Computed values

Calculations on Cs<sub>3</sub>RbTeSSe<sub>4</sub> (space group Cm) with WC (remark: doubtful: it includes the strain energy of another functional's geometry) yield a mixing energy relative to Rb<sub>4</sub>TeSSe<sub>4</sub> and Cs<sub>4</sub>TeSSe<sub>4</sub> in the Cm structure of 6.199 meV/atom.